crystal  space group  case  method  remark  result
corundum (Al2O3)  -  Ca_Al-V_O pair, charge -1, atom: Ca with 5 O at 2.10 to 2.43 Å, part of the defect  DFT (r2SCAN)  the vacancy's electrons may be shared out unevenly  ground-state Bader charge of Ca 1.43 e
Ca interstitial in a-Si2N2O  -  q = 0 e, averaged over the simulation cells  DFT (r2SCAN)  a learned potential made the glass; the guest binds to a flaw of the glass in some cells  Bader net charge qB of Ca at the initial site of the migration path 1.58 e; total spin moment at the initial state (IS) of the hop 0.0 μ_B; dNN(Ca) in the initial state of migration 2.26 angstrom; strain energy of the glass in the initial state of migration 5.62 eV
NiSi  Pnma  Ca_Ni defect  DFT (r2SCAN)  -  q_Bader(Ca) 1.20 e; atomic magnetic moment of calcium 0 μ_B; relaxation volume ΔV_rel 19.9 Å3; minimum Ca-Ni distance 2.61 angstrom; minimum Ca-Si distance 2.65 angstrom
rhombohedral LaAlO3  R-3c  Ca on La's site next to Mg on Al's site, charge 0, atom: Ca with 10 O at 2.32 to 2.93 Å, part of the defect  DFT (r2SCAN)  -  ground-state Bader charge of Ca 1.60 e
RuAl  Pm-3m  calcium diffusion by exchange with a vacancy, substitutional on the Ru site, paired with V_Ru  DFT (r2SCAN)  -  net atomic charge of Ca from Bader analysis, lowest-energy state 1.15 e; magnetic moment of the calcium atom in the minimum-energy configuration 0 μ_B; defect-induced volume change upon relaxation, lowest-energy state 12.7 Å3; shortest Ca-Al distance in the lowest-energy state 2.77 angstrom; shortest Ca-Ru distance in the lowest-energy state 2.92 angstrom